| formula | symmetry | functional | result |
|---|---|---|---|
| Na8Sn | I4/mmm, no. 139 | r²SCAN | density 1.69 g/cm³; energy above competing phases 47 meV/atom; cohesive energy 1.38 eV/atom; states at Fermi level 0.39 per eV per atom |
| CuGa5Se8 | P-42m, no. 111 | Boltzmann equation in r²SCAN | share of the lattice thermal conductivity that is tunnelling between modes at 300 K by the Boltzmann equation in r2SCAN 2.00 %; ratio of the lattice thermal conductivity in r2SCAN at 300 K in the best direction to that in the worst 1.54; lattice thermal conductivity in r2SCAN at 300 K in the worst direction 4.75 W/(m K); mean width of the phonons, as a share of their frequency, in r2SCAN at 300 K 1.0 %; mean lattice thermal conductivity at 300 K by the Boltzmann equation in r2SCAN 6.46 W/(m K) |